crystal	symmetry	functional	result
Sr2RhAuAl4	Amm2	r²SCAN	Sr 4d partial density of states at the Fermi level per eV per Sr atom 0.47; Rh 4d partial density of states at the Fermi level per eV per Rh atom 0.35; Au 5d partial density of states at the Fermi level per eV per Au atom 0.068; Al 3p partial density of states at the Fermi level per eV per Al atom 0.42
orthorhombic CaCd2In	Cmcm	r²SCAN	Ca 3d partial density of states at the Fermi level per eV per Ca atom 0.36; Cd 4d partial density of states at the Fermi level per eV per Cd atom 0.008; In 5s partial density of states at the Fermi level per eV per In atom 0.025; In 5p partial density of states at the Fermi level per eV per In atom 0.52
La2Pd2Sn	Immm	r²SCAN	La 5d partial density of states at the Fermi level per eV per La atom 0.37; La 4f partial density of states at the Fermi level per eV per La atom 0.054; Pd 4d partial density of states at the Fermi level per eV per Pd atom 0.099; Sn 5s partial density of states at the Fermi level per eV per Sn atom 0.025; Sn 5p partial density of states at the Fermi level per eV per Sn atom 0.26
monoclinic Pd2IrTe6	C2/m	r²SCAN+rVV10	Pd 4d partial density of states at the Fermi level per eV per Pd atom 0.21; Ir 5d partial density of states at the Fermi level per eV per Ir atom 0.33; Te 5s partial density of states at the Fermi level per eV per Te atom 0.016; Te 5p partial density of states at the Fermi level per eV per Te atom 0.43
Sr2RuGaN	P4/mmm	r²SCAN	Sr 4d partial density of states at the Fermi level per eV per Sr atom 0.25; Ru 4d partial density of states at the Fermi level per eV per Ru atom 0.53; Ga 4s partial density of states at the Fermi level per eV per Ga atom 0.026; Ga 4p partial density of states at the Fermi level per eV per Ga atom 0.67; N 2p partial density of states at the Fermi level per eV per N atom 0.13
LaPdAl4	Pmma	r²SCAN	La 5d partial density of states at the Fermi level per eV per La atom 1.02; La 4f partial density of states at the Fermi level per eV per La atom 0.10; Pd 4d partial density of states at the Fermi level per eV per Pd atom 0.20; Al 3p partial density of states at the Fermi level per eV per Al atom 0.23
hexagonal Mn2Sn	P63/mmc	r²SCAN	Mn 3d partial density of states at the Fermi level per eV per Mn atom 0.53; Sn 5s partial density of states at the Fermi level per eV per Sn atom 0.016; Sn 5p partial density of states at the Fermi level per eV per Sn atom 0.21
orthorhombic Na2Tl	C2221	r²SCAN	Tl 6s partial density of states at the Fermi level per eV per Tl atom 0.027; Tl 6p partial density of states at the Fermi level per eV per Tl atom 0.26
tetragonal Y5Pd2Ga	I4/mcm	r²SCAN	Y 4d partial density of states at the Fermi level per eV per Y atom 1.14; Pd 4d partial density of states at the Fermi level per eV per Pd atom 0.14; Ga 4s partial density of states at the Fermi level per eV per Ga atom 0.023; Ga 4p partial density of states at the Fermi level per eV per Ga atom 0.65
tetragonal Y2Ir5InSi2	P4/mbm	r²SCAN	Y 4d partial density of states at the Fermi level per eV per Y atom 0.30; Ir 5d partial density of states at the Fermi level per eV per Ir atom 0.22; In 5s partial density of states at the Fermi level per eV per In atom 0.053; In 5p partial density of states at the Fermi level per eV per In atom 0.11; Si 3p partial density of states at the Fermi level per eV per Si atom 0.11
2H-AgNiO2	P63/mmc	r²SCAN+U	Ag 4d partial density of states at the Fermi level per eV per Ag atom 0.13; Ni 3d partial density of states at the Fermi level per eV per Ni atom 0.34; O 2p partial density of states at the Fermi level per eV per O atom 0.39
trigonal AgPd2Te3	P-3m1	r²SCAN	Ag 4d partial density of states at the Fermi level per eV per Ag atom 0.034; Pd 4d partial density of states at the Fermi level per eV per Pd atom 0.081; Te 5s partial density of states at the Fermi level per eV per Te atom 0.009; Te 5p partial density of states at the Fermi level per eV per Te atom 0.31
orthorhombic SrAgSn	Pnma	r²SCAN	Sr 4d partial density of states at the Fermi level per eV per Sr atom 0.49; Ag 4d partial density of states at the Fermi level per eV per Ag atom 0.095; Sn 5s partial density of states at the Fermi level per eV per Sn atom 0.026; Sn 5p partial density of states at the Fermi level per eV per Sn atom 0.90
Pd7InAs2Te2	I4/mmm	r²SCAN	Te 5p partial density of states at the Fermi level per eV per Te atom 0.50
monoclinic La6NSe3S2	C2/m	r²SCAN+rVV10	La 5d partial density of states at the Fermi level per eV per La atom 0.61; La 4f partial density of states at the Fermi level per eV per La atom 0.12; N 2p partial density of states at the Fermi level per eV per N atom 0.038; Se 4p partial density of states at the Fermi level per eV per Se atom 0.059; S 3p partial density of states at the Fermi level per eV per S atom 0.042
rhombohedral Fe3Ni2	R-3m	r²SCAN	Fe 3d partial density of states at the Fermi level per eV per Fe atom 0.89; Ni 3d partial density of states at the Fermi level per eV per Ni atom 0.86
rhombohedral La8SnBi3Te4	R-3m	r²SCAN+rVV10	La 5d partial density of states at the Fermi level per eV per La atom 0.62; La 4f partial density of states at the Fermi level per eV per La atom 0.11; Sn 5s partial density of states at the Fermi level per eV per Sn atom 0.002; Sn 5p partial density of states at the Fermi level per eV per Sn atom 0.14; Bi 6s partial density of states at the Fermi level per eV per Bi atom 0.002; Bi 6p partial density of states at the Fermi level per eV per Bi atom 0.091
orthorhombic HfPSe	Immm	r²SCAN	Hf 5d partial density of states at the Fermi level per eV per Hf atom 0.19; P 3p partial density of states at the Fermi level per eV per P atom 0.14; Se 4p partial density of states at the Fermi level per eV per Se atom 0.072
Bi5Rh2O12	C2/m	r²SCAN	Bi 6s partial density of states at the Fermi level per eV per Bi atom 0.092; Bi 6p partial density of states at the Fermi level per eV per Bi atom 0.035; Rh 4d partial density of states at the Fermi level per eV per Rh atom 0.82; O 2p partial density of states at the Fermi level per eV per O atom 0.22
orthorhombic Cu6Zn5Si	Cmmm	r²SCAN	Cu 3d partial density of states at the Fermi level per eV per Cu atom 0.055; Zn 3d partial density of states at the Fermi level per eV per Zn atom 0.005; Si 3p partial density of states at the Fermi level per eV per Si atom 0.24
orthorhombic Pd3Cu2Ga	Cmmm	r²SCAN	Pd 4d partial density of states at the Fermi level per eV per Pd atom 0.18; Cu 3d partial density of states at the Fermi level per eV per Cu atom 0.13; Ga 4s partial density of states at the Fermi level per eV per Ga atom 0.049; Ga 4p partial density of states at the Fermi level per eV per Ga atom 0.35
Sr3Sc2In9	Immm	r²SCAN	Sr 4d partial density of states at the Fermi level per eV per Sr atom 0.36; Sc 3d partial density of states at the Fermi level per eV per Sc atom 1.01; In 5s partial density of states at the Fermi level per eV per In atom 0.043; In 5p partial density of states at the Fermi level per eV per In atom 0.29
rhombohedral BaPdGe2	R-3m	r²SCAN	Ba 5d partial density of states at the Fermi level per eV per Ba atom 0.53; Pd 4d partial density of states at the Fermi level per eV per Pd atom 0.11; Ge 4s partial density of states at the Fermi level per eV per Ge atom 0.020; Ge 4p partial density of states at the Fermi level per eV per Ge atom 0.30
hexagonal Ti6In2Si	P-62m	r²SCAN	Ti 3d partial density of states at the Fermi level per eV per Ti atom 0.88; In 5s partial density of states at the Fermi level per eV per In atom 0.023; In 5p partial density of states at the Fermi level per eV per In atom 0.18; Si 3p partial density of states at the Fermi level per eV per Si atom 0.089
orthorhombic Mg4AgGa2	Cmmm	r²SCAN	Ag 4d partial density of states at the Fermi level per eV per Ag atom 0.055; Ga 4s partial density of states at the Fermi level per eV per Ga atom 0.079; Ga 4p partial density of states at the Fermi level per eV per Ga atom 0.57
orthorhombic ScHf2Al3	Imma	r²SCAN	Sc 3d partial density of states at the Fermi level per eV per Sc atom 1.08; Hf 5d partial density of states at the Fermi level per eV per Hf atom 0.99; Al 3p partial density of states at the Fermi level per eV per Al atom 0.24
Ni14RhZn	Amm2	r²SCAN	Ni 3d partial density of states at the Fermi level per eV per Ni atom 1.13; Rh 4d partial density of states at the Fermi level per eV per Rh atom 0.81; Zn 3d partial density of states at the Fermi level per eV per Zn atom 0.019
orthorhombic SrIr5Zn7	Imm2	r²SCAN	Sr 4d partial density of states at the Fermi level per eV per Sr atom 0.35; Ir 5d partial density of states at the Fermi level per eV per Ir atom 0.72; Zn 3d partial density of states at the Fermi level per eV per Zn atom 0.016
tetragonal Fe2RuPt9	P4/mmm	r²SCAN	Fe 3d partial density of states at the Fermi level per eV per Fe atom 0.52; Ru 4d partial density of states at the Fermi level per eV per Ru atom 0.77; Pt 5d partial density of states at the Fermi level per eV per Pt atom 0.77
monoclinic Mg16CuAl12	Cm	r²SCAN	Cu 3d partial density of states at the Fermi level per eV per Cu atom 0.065; Al 3p partial density of states at the Fermi level per eV per Al atom 0.28
orthorhombic Mg2NiRuGe2	Ibam	r²SCAN	Ni 3d partial density of states at the Fermi level per eV per Ni atom 0.55; Ru 4d partial density of states at the Fermi level per eV per Ru atom 0.50; Ge 4s partial density of states at the Fermi level per eV per Ge atom 0.026; Ge 4p partial density of states at the Fermi level per eV per Ge atom 0.39
hexagonal ZrAuZn4	P6/mmm	r²SCAN	Zr 4d partial density of states at the Fermi level per eV per Zr atom 1.32; Au 5d partial density of states at the Fermi level per eV per Au atom 0.11; Zn 3d partial density of states at the Fermi level per eV per Zn atom 0.010